NbSe₂Cl₂ [P-1] by r²SCAN+rVV10 => C45 2.2 GPa, C46 2.3 GPa, C56 0.8 GPa
Ti₄Mo₂C₃P₃ [C2/c] by r2SCAN => C46 -0.3 GPa
K2YNb5O15 [Cmmm] by r2SCAN => C44 55.0 GPa, C55 74.2 GPa, C66 82.2 GPa
Y₆Te₂S [C2/m] by r²SCAN+rVV10 => C46 -10.4 GPa
ZnAl2SiO6 [C2/c] by r2SCAN => C11 240 GPa, C12 64.2 GPa, C13 55.0 GPa, C22 61.9 GPa, C23 26.3 GPa, C33 53.9 GPa
C₄H₄Li₂O₆ [P2₁/c] by r²SCAN+rVV10 => C44 26.3 GPa, C55 28.8 GPa, C66 18.5 GPa, C15 17.0 GPa, C25 -0.7 GPa, C35 8.9 GPa
cobalt rhodium palladium arsenide CoRhPd₂As₂ [P-4m2] by r2SCAN => C11 227 GPa, C12 134 GPa, C13 129 GPa, C33 310 GPa, C44 30.5 GPa, C66 64.7 GPa
barium gallium silicide BaGaSi [P6₃/mmc] by r2SCAN => C11 125 GPa, C12 27.0 GPa, C13 23.9 GPa, C33 92.5 GPa, C44 40.6 GPa